{"formula": "hcp-Ru/rock-salt-TiN/hcp-Ru stack with (0001) electrodes and an 11-atomic-layer, N-terminated TiN(111) barrier", "case": "bottom-to-top order, 9:7:9 commensurate interface supercell (surface cells per layer), max. strain 1.6%, layer-to-layer twist of close-packed rows 19°, then 19°", "xc": "LAK + Landauer transport", "remark": "the same calculation in r2SCAN missed its lab check on sharp joins of pure metals; an idealized interface", "area-normalized resistance [fΩ m²]": 2.30, "average probability of electron reflection [%]": 79.8, "Landauer conductance per unit area [×10¹⁵ S/m²]": 0.3464}
{"formula": "symmetric tilt grain boundary in hcp Ru with tilt axis [1-100] and grain boundary plane (11-27)", "xc": "PBEsol + Landauer transport", "remark": "the same calculation in r2SCAN missed its lab check", "area-normalized resistance [fΩ m²]": 0.741, "average probability of electron reflection [%]": 56.5, "Landauer conductance per unit area [×10¹⁵ S/m²]": 0.7625}
{"formula": "the Σ13 (001) twist grain boundary in fcc Cu", "xc": "PBEsol + Landauer transport", "remark": "the same calculation in r2SCAN missed its lab check", "area-normalized resistance [fΩ m²]": 0.114, "average probability of electron reflection [%]": 11.3, "Landauer conductance per unit area [×10¹⁵ S/m²]": 0.9854}
{"formula": "Σ33 (118)[1-10] symmetric tilt grain boundary in bcc Nb", "xc": "LAK + Landauer transport", "remark": "the same calculation in r2SCAN missed its lab check", "area-normalized resistance [fΩ m²]": 0.620, "average probability of electron reflection [%]": 54.2, "Landauer conductance per unit area [×10¹⁵ S/m²]": 0.8738}
{"formula": "Σ31 (651)[-111] symmetric tilt grain boundary in fcc Al", "xc": "LAK + Landauer transport", "remark": "the same calculation in r2SCAN missed its lab check", "area-normalized resistance [fΩ m²]": 0.332, "average probability of electron reflection [%]": 30.8, "Landauer conductance per unit area [×10¹⁵ S/m²]": 0.9291}
{"formula": "bcc Mo(110) / 1 atomic plane of hcp Ru(0001) / bcc Mo(110) junction", "case": "bottom-to-top order, 14:15:14 commensurate interface supercell (surface cells per layer), max. strain 1.8%, layer-to-layer twist of close-packed rows 11°, then 11°", "xc": "PBEsol + Landauer transport", "remark": "the same calculation in r2SCAN missed its lab check on sharp joins of pure metals; an idealized interface; a layer is distorted or partly rebuilt", "area-normalized resistance [fΩ m²]": 0.730, "average probability of electron reflection [%]": 46.9, "Landauer conductance per unit area [×10¹⁵ S/m²]": 0.6430}
{"formula": "Σ99 (7 7 10)[1-10] symmetric tilt grain boundary in bcc Ta", "xc": "r2SCAN + Landauer transport", "remark": "this method missed its lab check; may depend on the cell's size; may not be converged", "area-normalized resistance [fΩ m²]": 0.648, "average probability of electron reflection [%]": 52.7, "Landauer conductance per unit area [×10¹⁵ S/m²]": 0.8129}
{"formula": "(111)[1-10] symmetric tilt grain boundary in C11b WSi2", "xc": "LAK + Landauer transport", "remark": "the same calculation in r2SCAN missed its lab check on pure metals' clean boundaries; sensitive to the cell, as the crystal has few channels", "area-normalized resistance [fΩ m²]": 8.01, "average probability of electron reflection [%]": 52.0, "Landauer conductance per unit area [×10¹⁵ S/m²]": 0.06492}
{"formula": "the Σ59 (553)[1-10] symmetric tilt grain boundary in fcc Au", "xc": "LAK + Landauer transport", "remark": "the same calculation in r2SCAN missed its lab check", "area-normalized resistance [fΩ m²]": 0.281, "average probability of electron reflection [%]": 19.6, "Landauer conductance per unit area [×10¹⁵ S/m²]": 0.6974}
{"formula": "Σ61 (954)[-111] symmetric tilt grain boundary in bcc Mo", "xc": "PBEsol + Landauer transport", "remark": "the same calculation in r2SCAN missed its lab check", "area-normalized resistance [fΩ m²]": 0.693, "average probability of electron reflection [%]": 46.2, "Landauer conductance per unit area [×10¹⁵ S/m²]": 0.6665}
{"formula": "Σ9 (221)[1-10] symmetric tilt grain boundary in fluorite CoSi2", "xc": "LAK + Landauer transport", "remark": "the same calculation in r2SCAN missed its lab check on pure metals' clean boundaries", "area-normalized resistance [fΩ m²]": 2.05, "average probability of electron reflection [%]": 62.3, "Landauer conductance per unit area [×10¹⁵ S/m²]": 0.3038}
{"formula": "the Σ89 (994)[1-10] symmetric tilt grain boundary in bcc W", "xc": "PBEsol + Landauer transport", "remark": "the same calculation in r2SCAN missed its lab check", "area-normalized resistance [fΩ m²]": 1.23, "average probability of electron reflection [%]": 53.0, "Landauer conductance per unit area [×10¹⁵ S/m²]": 0.4292}
{"formula": "the hcp Re(0001) / bcc W(110) junction", "case": "listed from the bottom up, matched at 15:14 surface cells, strained by up to 0.7%, each crystal's close-packed rows turned from the last one's by 11°", "xc": "PBEsol + Landauer transport", "remark": "the same calculation in r2SCAN missed its lab check; an idealized interface; may not be converged", "area-normalized resistance [fΩ m²]": 1.11, "average electron reflection coefficient, incident from the bottom Re [%]": 67.4, "mean electron reflection probability for incidence from the upper W [%]": 43.5, "Landauer conductance per unit area [×10¹⁵ S/m²]": 0.5015}
{"formula": "Σ31 (651)[-111] symmetric tilt grain boundary in CsCl-type NiAl", "xc": "LAK + Landauer transport", "remark": "the same calculation in r2SCAN missed its lab check on pure metals' clean boundaries; a lower structure may exist; may depend on the cell's size", "area-normalized resistance [fΩ m²]": 0.559, "average probability of electron reflection [%]": 36.7, "Landauer conductance per unit area [×10¹⁵ S/m²]": 0.6560}
{"formula": "Σ99 (771)[1-10] symmetric tilt grain boundary in fcc Ir", "xc": "PBEsol+SOC + Landauer transport", "remark": "the same calculation in r2SCAN missed its lab check; may not be converged", "area-normalized resistance [fΩ m²]": 0.454, "average probability of electron reflection [%]": 46.6, "Landauer conductance per unit area [×10¹⁵ S/m²]": 1.027}
{"formula": "asymmetric 48.9° grain boundary (1 -4 0)/(-10 -2 7) (Σ51) in L12 Al3Li", "xc": "PBEsol + Landauer transport", "remark": "the same calculation in r2SCAN missed its lab check on pure metals' clean boundaries; a form of nearly equal energy has another resistance", "area-normalized resistance [fΩ m²]": 0.851, "mean electron reflection probability for incidence from the (1 -4 0) grain [%]": 44.3, "mean electron reflection probability for incidence from the (-10 -2 7) grain [%]": 44.8, "Landauer conductance per unit area [×10¹⁵ S/m²]": 0.5236}
{"formula": "Si-terminated fluorite CoSi2(111) / CsCl-type RhAl(110) junction", "case": "listed from the bottom up, strained by up to 2%, each crystal's close-packed rows turned from the last one's by 9°", "xc": "r2SCAN + Landauer transport", "remark": "this method missed its lab check on sharp joins of pure metals; an idealized interface", "area-normalized resistance [fΩ m²]": 3.91, "mode-averaged reflection probability of electrons injected from the bottom CoSi2 electrode [%]": 78.4, "mean electron reflection probability, upper RhAl side [%]": 58.5, "Landauer conductance per unit area [×10¹⁵ S/m²]": 0.1752}
{"formula": "fcc rhodium (111) junction containing 7.1 silicon atoms per square nanometre at the interface", "case": "bottom layer named first, in-plane close-packed rows parallel, upper lead aligned with lower lead", "xc": "r2SCAN + Landauer transport", "remark": "this method missed its lab check on sharp joins of pure metals; an idealized interface; it has moments that may be an artifact", "area-normalized resistance [fΩ m²]": 0.495, "average probability of electron reflection [%]": 51.8, "Landauer conductance per unit area [×10¹⁵ S/m²]": 1.047}
{"formula": "(433) twin boundary in MoSi2 with the C11b structure", "xc": "LAK + Landauer transport", "remark": "the same calculation in r2SCAN missed its lab check on pure metals' clean boundaries; sensitive to the cell, as the crystal has few channels", "area-normalized resistance [fΩ m²]": 17.2, "average probability of electron reflection [%]": 65.1, "Landauer conductance per unit area [×10¹⁵ S/m²]": 0.03792}
{"formula": "N-terminated rock-salt TiN(111), 7 atomic planes thick, sandwiched between CsCl-type RuAl(110)", "case": "bottom-to-top order, 6:10:6 commensurate interface supercell (surface cells per layer), max. strain 1.6%, layer-to-layer twist of close-packed rows 19°, then 19°", "xc": "PBEsol + Landauer transport", "remark": "the same calculation in r2SCAN missed its lab check on sharp joins of pure metals; an idealized interface", "area-normalized resistance [fΩ m²]": 2.34, "average probability of electron reflection [%]": 76.2, "Landauer conductance per unit area [×10¹⁵ S/m²]": 0.3250}
{"formula": "Σ9 (114)[1-10] symmetric tilt grain boundary in CsCl-type RuAl", "xc": "r2SCAN + Landauer transport", "remark": "this method missed its lab check on pure metals' clean boundaries", "area-normalized resistance [fΩ m²]": 0.806, "average probability of electron reflection [%]": 51.4, "Landauer conductance per unit area [×10¹⁵ S/m²]": 0.6377}
{"formula": "bcc Mo(110) / Si-terminated fluorite CoSi2(111) junction", "case": "stacking from bottom to top, 12:7 coincidence cell, strain ≤ 1.7%, close-packed rows rotated by 24° from one crystal to the next", "xc": "LAK + Landauer transport", "remark": "the same calculation in r2SCAN missed its lab check on sharp joins of pure metals; an idealized interface", "area-normalized resistance [fΩ m²]": 1.88, "average electron reflection coefficient, incident from the bottom Mo [%]": 69.0, "mean electron reflection probability, upper CoSi2 side [%]": 58.4, "Landauer conductance per unit area [×10¹⁵ S/m²]": 0.3391}
{"formula": "contact between hcp Ru(0001) (bottom) and fcc Rh(111) (top)", "case": "the lowest in energy of 3 small samples, listed from the bottom up, strained by up to 0.3%, close-packed rows parallel, with about 50% of the atoms exchanged at random between the two interfacial planes", "xc": "PBEsol + Landauer transport", "remark": "the same calculation in r2SCAN missed its lab check on sharp joins of pure metals; the mixing is imposed, and needn't be stable", "area-normalized resistance [fΩ m²]": 0.306, "average electron reflection coefficient, incident from the bottom Ru [%]": 28.7, "mean electron reflection probability for incidence from the upper Rh [%]": 44.9, "Landauer conductance per unit area [×10¹⁵ S/m²]": 1.203}
{"formula": "Ta (bcc)/Cu (fcc) heterojunction with (110)/(111) interface planes", "case": "lowest-energy arrangement of 3 small cells, stack read upward, surface cells matched 10:14, imposed strain up to 1.6%, close-packed-row misorientation 9°, two-plane interfacial mixing by random swaps of ~25% of those planes' atoms", "xc": "PBEsol + Landauer transport", "remark": "the same calculation in r2SCAN missed its lab check on sharp joins of pure metals; the mixing is imposed, and needn't be stable", "area-normalized resistance [fΩ m²]": 1.02, "average electron reflection coefficient, incident from the bottom Ta [%]": 67.7, "mean electron reflection probability for incidence from the upper Cu [%]": 48.9, "Landauer conductance per unit area [×10¹⁵ S/m²]": 0.5696}
{"formula": "(210) twin GB in NiSi (MnP prototype)", "xc": "LAK + Landauer transport", "remark": "the same calculation in r2SCAN missed its lab check on pure metals' clean boundaries", "area-normalized resistance [fΩ m²]": 1.33, "average probability of electron reflection [%]": 44.6, "Landauer conductance per unit area [×10¹⁵ S/m²]": 0.3367}
{"formula": "the bcc W(110) / 4 atomic planes of hcp Ti(0001) / hcp Ru(0001) junction", "case": "listed from the bottom up, matched at 10:9:12 surface cells, strained by up to 3.8%, each crystal's close-packed rows turned from the last one's by 0° then 29°", "xc": "r2SCAN + Landauer transport", "remark": "this method missed its lab check on sharp joins of pure metals; an idealized interface", "area-normalized resistance [fΩ m²]": 3.24, "average electron reflection coefficient, incident from the bottom W [%]": 69.7, "mean electron reflection probability for incidence from the upper Ru [%]": 86.1, "Landauer conductance per unit area [×10¹⁵ S/m²]": 0.2401}
{"formula": "Σ3 (112)[1-10] symmetric tilt grain boundary in CsCl-type IrAl", "xc": "PBEsol+SOC + Landauer transport", "remark": "the same calculation in r2SCAN missed its lab check on pure metals' clean boundaries", "area-normalized resistance [fΩ m²]": 2.99, "average probability of electron reflection [%]": 48.0, "Landauer conductance per unit area [×10¹⁵ S/m²]": 0.1606}
{"formula": "fcc Cu(111) / D023 Al3Zr(114) junction", "case": "stacking from bottom to top, 22:2 coincidence cell, strain ≤ 2.1%, close-packed rows rotated by 7° from one crystal to the next", "xc": "r2SCAN + Landauer transport", "remark": "this method missed its lab check on sharp joins of pure metals; an idealized interface", "area-normalized resistance [fΩ m²]": 1.73, "average electron reflection coefficient, incident from the bottom Cu [%]": 74.5, "mean electron reflection probability, upper Al3Zr side [%]": 23.8, "Landauer conductance per unit area [×10¹⁵ S/m²]": 0.2846}
{"formula": "asymmetric 48.9° grain boundary (1 -4 0)/(-10 -2 7) (Σ51) in L12 Al3Sc", "xc": "PBEsol + Landauer transport", "remark": "the same calculation in r2SCAN missed its lab check on pure metals' clean boundaries", "area-normalized resistance [fΩ m²]": 1.99, "mean electron reflection probability for incidence from the (1 -4 0) grain [%]": 53.9, "mean electron reflection probability for incidence from the (-10 -2 7) grain [%]": 52.9, "Landauer conductance per unit area [×10¹⁵ S/m²]": 0.2685}
{"formula": "asymmetric 50.1° grain boundary (2 -3 0)/(-2 8 -7) (Σ39) in L12 Ni3Si", "xc": "r2SCAN + Landauer transport", "remark": "this method missed its lab check on pure metals' clean boundaries", "area-normalized resistance [fΩ m²]": 8.03, "mean electron reflection probability for incidence from the (2 -3 0) grain [%]": 71.6, "mean electron reflection probability for incidence from the (-2 8 -7) grain [%]": 71.9, "Landauer conductance per unit area [×10¹⁵ S/m²]": 0.08930}
{"formula": "the Σ5 (210)[001] symmetric tilt grain boundary in fcc Ag", "xc": "LAK + Landauer transport", "remark": "the same calculation in r2SCAN missed its lab check", "area-normalized resistance [fΩ m²]": 0.180, "average probability of electron reflection [%]": 13.8, "Landauer conductance per unit area [×10¹⁵ S/m²]": 0.7677}
{"formula": "Cu(111)/Ir(111) interface between fcc Cu and fcc Ir", "case": "lowest-energy arrangement of 3 small cells, stack read upward, surface cells matched 13:12, imposed strain up to 1.7%, close-packed-row misorientation 16°, two-plane interfacial mixing by random swaps of ~50% of those planes' atoms", "xc": "PBEsol + Landauer transport", "remark": "the same calculation in r2SCAN missed its lab check on sharp joins of pure metals; the mixing is imposed, and needn't be stable", "area-normalized resistance [fΩ m²]": 0.786, "average electron reflection coefficient, incident from the bottom Cu [%]": 39.4, "mean electron reflection probability for incidence from the upper Ir [%]": 66.2, "Landauer conductance per unit area [×10¹⁵ S/m²]": 0.6717}